1. amorphous InGaZnO4, O atom (bonded to 1 In and 2 Ga; 2.72 Å from the defect) at an O vacancy (charge +2; the missing O was bonded to 2 In and 1 Ga; nearest metals Ga at 2.1 Å, In at 2.5 Å, In at 2.5 Å, Ga at 2.6 Å and Ga at 3.3 Å): r2SCAN (remark: not checked against measurements; a learned potential made the glass; without the cell's charged background, about 0.2 eV higher per unit of positive charge; with the core hole its sign may differ) O 1s binding energy shift without final-state effects, relative to the O average in the defect-free film 0.07 eV, initial-state O 1s core-level shift (CLS) from the same atom's binding energy in the pristine structure 0.27 eV
2. amorphous InZnO_x (In/Zn = 1/2), O atom (bonded to 3 In and 1 Zn; 2.74 Å from the defect) at an O vacancy (charge +2; the missing O was bonded to 3 In and 2 Zn; nearest metals Zn at 2.2 Å, In at 2.4 Å, In at 2.4 Å, Zn at 2.4 Å and In at 2.6 Å): r2SCAN (remark: not checked against measurements; a learned potential made the glass; without the cell's charged background, about 0.2 eV higher per unit of positive charge; with the core hole its sign may differ) O 1s binding energy shift without final-state effects, relative to the O average in the defect-free film 0.17 eV, initial-state O 1s core-level shift (CLS) from the same atom's binding energy in the pristine structure 0.47 eV
3. Ga2O3 in the amorphous state, O atom (bonded to 3 Ga; 3.33 Å from the defect) at an O vacancy holding one H (charge -1; as H on metal; the missing O was bonded to 3 Ga; nearest metals Ga at 1.8 Å, Ga at 1.9 Å, Ga at 2.4 Å, Ga at 3.3 Å and Ga at 3.6 Å): r2SCAN (remark: not checked against measurements; a learned potential made the glass; metals trap two of the electrons, and in HSE06 such forms are almost never as stable as charge +1; without the cell's charged background, about 0.2 eV higher per unit of positive charge; with the core hole its sign may differ) O 1s binding energy shift without final-state effects, relative to the O average in the defect-free film -0.19 eV, initial-state O 1s core-level shift (CLS) from the same atom's binding energy in the pristine structure -0.01 eV
4. In-Ga-Zn oxide (amorphous, 3:2:1 metal atomic ratio), O atom (bonded to 1 In, 1 Ga and 1 Zn; to 2 In, 1 Ga and 1 Zn without the defect; 2.85 Å from the defect) at an O vacancy (charge 0; the missing O was bonded to 3 In and 1 Ga; nearest metals In at 1.4 Å, Ga at 2.1 Å, In at 2.3 Å, In at 2.6 Å and Zn at 3.3 Å): r2SCAN (remark: not checked against measurements; a learned potential made the glass; it may ionize in a larger cell; with the core hole its sign may differ) O 1s binding energy shift without final-state effects, relative to the O average in the defect-free film 0.02 eV, initial-state O 1s core-level shift (CLS) from the same atom's binding energy in the pristine structure -0.16 eV